Computed values

Task: estimate the r2SCAN+U result for Mn2Ba4O7 (Cmce) (300 K).
Answer: frequency below which phonons contribute 50% of κL 48 cm-1 and frequency below which phonons contribute 90% of κL 125 cm-1

Q: What does r²SCAN give for Y3O2(SeO3)2Cl (Pnma) (at 600 K)?
A: The frequency below which phonons contribute 50% of κL is 53 cm-1 and the frequency below which phonons contribute 90% of κL is 348 cm-1.